Formula  System  Theory  Remark  Impurity segregation energy from the most stable site in the rhodium bulk (negative if the impurity is bound) [eV]
interstitial C at the Σ27 35.4° asymmetric GB (1 -4 1)/(-11 -4 5) in fcc Rh  site ranked 117 of 129 from the most stable by a learned potential, 1.09 solute atoms per nm²  r2SCAN meta-GGA  not checked against measurements  0.71